Calculated properties

Compound & Case & Method & Remark & Result \\
\hline
Zn substituting for Ga at the Pt(001)/GaAs(001) interface & 0.78×10¹⁴ per cm² & DFT-r2SCAN & an idealized interface; this method failed its lab check on Si and Ge & electron Schottky barrier height shift, doped minus undoped 0.17 eV \\
GaN(000-1)–RuGa interface & - & DFT-r2SCAN & - & γ_int 1.80 J/m2 \\
GaN channel with an a-Sc0.6B0.4O1.5 dielectric & - & dielectric-dependent PBE0 & a learned potential made the glass & theoretical gate dielectric bandgap 7.001 eV \\
interface between crystalline TiN and a-HfSiO4, interfacial oxygen 2 nm⁻² & - & DFT-r2SCAN & a learned potential made the glass & Φ_m,vac (separated metal slab) 4.597 eV; W_sep (unrelaxed) 1.970 J/m2 \\
P3_121 Te(10-10)/I4/mmm Ca4Sb2O(001) heterostructure & - & r2SCAN+rVV10 with HSE06 band edges & - & valence band offset of Te with respect to Ca4Sb2O 0.05 eV; conduction band offset of Te with respect to Ca4Sb2O -0.90 eV \\
I4_1/amd Zr9S2(001)/P2/c ScTaO4(010) stack & - & r2SCAN+rVV10 & this method failed a lab check: work of separation & interfacial work of separation 2.15 J/m2 \\
Au(001) bonded to WO3(−101) & - & r2SCAN+rVV10 & - & metal–substrate distance 1.84 angstrom \\
TiAl(101) bonded to LiYF4(112) & - & r2SCAN+rVV10 with HSE06 band edges & - & n-type Schottky barrier height 3.47 eV \\
Fe(110) bonded to K-terminated KMgF3(001) & - & r2SCAN+rVV10 & this method failed a lab check: a work of adhesion's change between two substrates & interfacial work of separation 0.37 J/m2; metal–substrate work of adhesion W_a (not exceeding 2σ_metal) 0.37 J/m2; Young's contact angle 150 ° \\
amorphous La0.8Zr0.2O1.6 on 4H-SiC & - & dielectric-dependent PBE0 & a learned potential made the glass & theoretical gate dielectric bandgap 5.475 eV \\
interface between LuW and a-SiO2 & - & r2SCAN with HSE06 band edges & a learned potential made the glass; doubtful & p-type Schottky barrier height 5.897 eV \\
C2/c Cu6Sn5(100)/Fm-3m Li2Se(110) stack & - & r2SCAN+rVV10 & - & d_min (film–substrate) 2.43 angstrom; interface dipole (ID) 0.77 eV \\